DFT results

Within LDA, the (10-10) surface plane of C3Hf2V (space group No. 164) (10.9 Å thick) is found to have a DOS within ~0.2 eV of EF of 0.524 states/eV per atom.

Within PBEsol, the (110) surface plane of FeGaMnMo (space group No. 216) (4.1 Å thick) is found to have a DOS within ~0.2 eV of EF of 1.190 states/eV per atom, a spin polarisation near the Fermi level of -8.52 % and a largest local magnetic moment (spin contribution) of 2.440 Bohr magnetons.

TaWMo3 (space group Cm) was studied in PBEsol, where its DOS within ~0.2 eV of EF equals 0.469 states/eV per atom.

Within r²SCAN, the (001) surface plane of AgAl (space group No. 59) (4.7 Å thick) (remark: doubtful) is found to have a DOS within ~0.2 eV of EF of 0.418 states/eV per atom.

Within LDA, the (0001) surface plane of Ag8Cu (space group No. 148) (6.9 Å thick) (remark: doubtful) is found to have a DOS within ~0.2 eV of EF of 0.266 states/eV per atom.

Within LDA, the (010) surface plane of AlCo3Mn2 (space group No. 65) (11.9 Å thick) is found to have a DOS within ~0.2 eV of EF of 0.857 states/eV per atom, a spin polarisation near the Fermi level of 19.99 % and a largest local magnetic moment (spin contribution) of 2.935 Bohr magnetons.

Within PBEsol, the (100) surface plane of Al2FeMn (space group No. 119) (7.2 Å thick) is found to have a DOS within ~0.2 eV of EF of 0.636 states/eV per atom, a spin polarisation near the Fermi level of -31.53 % and a largest local magnetic moment (spin contribution) of 3.462 Bohr magnetons.

Within HISS, Sc2Pd2Ag (space group P4/mbm) (remark: doubtful) is found to have a DOS within ~0.2 eV of EF of 0.687 states/eV per atom.

Within r²SCAN, AsSe3Sn (space group No. 160) is found to have a DOS within ~0.2 eV of EF of 0.481 states/eV per atom.

Within PBEsol, the (110) surface of Sc3BC3 (space group P4/mmm) (7.0 Å film) is found to have a DOS within ~0.2 eV of EF of 0.223 states/eV per atom.

The (0001) surface plane of AgAu (space group No. 164) (9.5 Å thick) was studied in HSE06, where its DOS within ~0.2 eV of EF equals 0.242 states/eV per atom.

The (001) surface plane of Pt6SiY2 (space group No. 12) (11.7 Å thick) was studied in r2SCAN+SOC, where its DOS within ~0.2 eV of EF equals 0.396 states/eV per atom.